| crystal | case | functional | remark | Bader charge of Zr (ground state) [e] | Bader charge of Zr (with the core hole, counting its charge) [e] |
|---|---|---|---|---|---|
| ZrO$_2$($\bar{1}$11) (monoclinic, clean surface) | surface Zr atom (bonded to 6 O, and to F and C of the adsorbate; 1.2 Å below the adsorbate-free surface's top heavy atom) beside reacted hexafluorobutadiene (split into C4F4 (on O and Zr) and 2 × F (on Zr)), coverage 0.75 per nm² | r2SCAN on r2SCAN+rVV10 geometries | other products may be lower | 2.64 | 2.67 |